Calculated properties

Zr₄NSe₅ [C2/m] by r2SCAN meta-GGA => absorption of a small sphere in water (400 to 700 nm) 18 μm²/μm³, absorption of a small sphere in water (700 to 1350 nm) 4.9 μm²/μm³
TmFeO3 [Pnma] by r2SCAN+U => mean Bader basin volume (Tm) 11.9 Å³, mean Bader basin volume (Fe) 7.3 Å³, mean Bader basin volume (O) 11.9 Å³
K₂VCl₆ [Immm] by r2SCAN+U+rVV10 => electron mass (along a) 1.1 m_e, electron mass (along b) 2.3 m_e, electron mass (along c) 14 m_e
FeIr [Pm3̄m] by r2SCAN meta-GGA => permittivity at 633 nm (ε1) 14, permittivity at 633 nm (ε2) 48
Au3Ga [Cmcm] by r2SCAN meta-GGA => reflectance (450 nm) 71 %, reflectance (550 nm) 73 %, reflectance (633 nm) 74 %, reflectance (650 nm) 74 %
Ba₂Pt₆InAs [R3̄m] by r2SCAN meta-GGA => electrons per atom (filled shells, In 5p) 2.4, band centre from the Fermi level (filled shells, In 5p) -3.23 eV, electrons per atom (filled shells, As 4s) 1.5, band centre from the Fermi level (filled shells, As 4s) -12.67 eV, electrons per atom (filled shells, As 4p) 3.7, band centre from the Fermi level (filled shells, As 4p) -4.83 eV
MgAgAu₂Zn₂ [P3̄m1] by r2SCAN meta-GGA => interband ε2 (3 eV) 6.3, interband ε2 (5 eV) 3.5
BaMg4Cu [Pmma] by r2SCAN meta-GGA => states at the Fermi level per eV per atom of its element (Ba 5d) 1.34, states at the Fermi level per eV per atom of its element (Cu 3d) 0.055
Na₂LiP₃O₉·4H₂O [P1̄] by r2SCAN meta-GGA => mean Bader charge (Na) 0.90 e, mean Bader charge (Li) 0.91 e, mean Bader charge (H) 0.62 e, mean Bader charge (P) 3.85 e, mean Bader charge (O) -1.48 e
CaFeOSe [Cmc21] by r2SCAN meta-GGA => nearest neighbours (Fe–O) 1.89 Å, nearest neighbours (Ca–O) 2.32 Å, nearest neighbours (Fe–Se) 2.57 Å
La₂Ni₄AuSi₃ [P4̄m2] by r2SCAN meta-GGA => bulk modulus 129 GPa
Ag₂InGeS₄ [I4̄] by r2SCAN meta-GGA => quadrupole coupling size (Ge) 2.05 MHz, highest NQR line (Ge) 0.342 MHz, field gradient Vzz (S) 8.75 ×10²¹ V/m², field gradient's asymmetry (S) 0.93, quadrupole coupling size (S) 14.7 MHz, highest NQR line (S) 8.34 MHz
HoCoSn [Pnma] by r2SCAN meta-GGA (remark: 4f moments left out) => log moment slope with log volume 1.21, hydrostatic bulk modulus 78.0 GPa
RbSrVS₄ [P2₁/m] by r2SCAN+rVV10 shifted to the HSE06 gap => refractive index at long wavelengths 2.29, electronic permittivity 5.26, refractive index at 589 nm 2.53, birefringence at long wavelengths 0.086, birefringence at 589 nm 0.153, onset of direct absorption at 1 per μm 2.72 eV
K₃La₂HoTe₆ [C2/m] by r2SCAN+rVV10 shifted to the HSE06 gap => refractive index at 589 nm (perpendicular to the ab plane) 2.55, refractive index at 589 nm (along b) 2.83, refractive index at 589 nm (along a) 2.83
LaPdScS3 [P21/m] by HSE06 hybrid DFT => calculated band gap 0.00 eV
CuPt-type In₀.₅Ga₀.₅P by r2SCAN shifted to the HSE06 gap => calculated onset above band gap 0.17 eV, onset of direct absorption at 10 per μm 2.93 eV, direct absorption at 589 nm 2.4 per μm, efficiency of an ideal solar cell 0.5 μm thick by direct absorption 26.2 %
Zr₂GaTe [Cmcm] by r2SCAN+rVV10 => reflectance (450 nm) 40 %, reflectance (550 nm) 41 %, reflectance (633 nm) 43 %, reflectance (650 nm) 43 %
NiB [Pnma] by r2SCAN meta-GGA => reflectance (450 nm) 46 %, reflectance (550 nm) 48 %, reflectance (633 nm) 50 %, reflectance (650 nm) 50 %
Y₂NiTe [R3m] by r2SCAN+rVV10 => absorption of a small sphere in water (400 to 700 nm) 17 μm²/μm³, absorption of a small sphere in water (700 to 1350 nm) 8.4 μm²/μm³
CeRuAsO [P4/nmm] by r2SCAN meta-GGA => quadrupole coupling size (As) 33.1 MHz, highest NQR line (As) 16.6 MHz, field gradient Vzz (O) 0.04 ×10²¹ V/m², field gradient's asymmetry (O) 0.00, quadrupole coupling size (O) 0.026 MHz, highest NQR line (O) 0.008 MHz
BaCuPuTe₃ [Cmcm] by r2SCAN+rVV10 => energy above hull 0.0 meV/atom, cohesive energy 4.28 eV/atom, density 7.21 g/cm³
Ca₅Ag₂Au [I4/mcm] by r2SCAN meta-GGA => electrons per atom (filled shells, Ag 4d) 9.9, band centre from the Fermi level (filled shells, Ag 4d) -5.25 eV, electrons per atom (filled shells, Au 5d) 9.9, band centre from the Fermi level (filled shells, Au 5d) -4.46 eV
PbYCuSe₃ [Cmcm] by r2SCAN meta-GGA => distance to the next valence band 0.01 eV